First-principles data

At the LDA level, InAl2SbAs2(1 0 0) surface (Imm2, No. 44) (8.4 Å film) shows a surface energy per unit area of 0.7 J m-2.

At the PBE level, Al_In^{0} in In2GaAlO6 (P-6m2, No. 187) (30-atom cell) shows a mean radial displacement of the defect's first coordination shell (positive outward) of -0.195 Å and a largest atomic shift in the host crystal of 0.197 Å.

According to PBE+D3(BJ), ordered InSe0.5S0.5 (P-3m1, No. 164) has an electron band mass of 0.10 m0.

At the PBEsol level, a nanosheet of Bi5SbTe3Se6 (remark: doubtful) shows an ionisation energy of 5.4 eV.

According to LDA, a nanosheet of ordered W0.5Mo0.5Se2 (C2/m, No. 12) (2 layers) has an EA of 4.2 eV.

At the r²SCAN+D4 level, Al2BN3(1 0 0) surface (Cmc21, No. 36) (13.4 Å film) shows an ionisation energy of 5.0 eV.

At the PBEsol level, a nanosheet of NiIBr shows a maximum spin magnetic moment on a single atom of 1.298 μ_B.

According to PBEsol, Ga_Si (site 3 of 3) in HfSiC2 (P3m1, No. 156) (1 in 9) has a unit-cell edge length a of 3.298 Å, a c of 16.64 Å, a mean dopant–neighbour distance over the 4 closest atoms of 2.094 Å and a volume change per atom of 1.009 %.

At the PBE+D3(BJ) level, Nb2S3Se (P3m1) (remark: doubtful) shows an electronic density of states near the Fermi level (within about 0.4 eV) of 0.690 states/eV per atom.

At the PBE0 level, Y2Sc3AlN6 (C2/m, No. 12) shows a calculated width of the largest electronic gap close to EF of 1.918 eV and a calculated HOMO-LUMO gap of 1.918 eV.

At the PBEsol level, a (1 1 0)-oriented surface of Zn2GeO4 (zinc germanate) (I-42d, No. 122) (10.1 Å film) shows a mean distance to the closest neighbouring atom of 1.795 Å, a film thickness t from the outermost nuclear positions of 9.885 Å and a shortest interatomic contact of 1.709 Å.

According to PBEsol, Vac_Co^{0} (next to 2 Fe, 5 Sb and 4 W) in WFeCo2Sb2 (Pmma, No. 51) (24-atom cell) has a mean radial displacement of the defect's first coordination shell (positive outward) of -0.015 Å and a largest atomic shift in the host crystal of 0.222 Å.